PBEsol predicts that In3GaP2As2 (Cm) has a calculated minimum direct energy gap of 0.148 eV.
HSE06@PBE gives the (11-20) surface of MgCd2O3 (P3m1) (5.1 Å film) a calculated minimum direct energy gap of 2.555 eV.
LDA gives an isolated sheet of monoclinic VSn2S6 (C2/m) (1-layer) an electronic DOS in a window of about ±0.2 eV centered on the Fermi energy of 0.435 states/eV per atom, a DOS spin polarization near EF of 85.48 % and a maximum local spin moment of 1.133 μB.
PBEsol predicts that an Y atom occupying a Hf lattice site (Y(Hf)) in cubic Laves phase HfW2 (1 of 8 replaced) has an electronic DOS in a window of about ±0.4 eV centered on the Fermi energy of 0.511 states/eV per atom.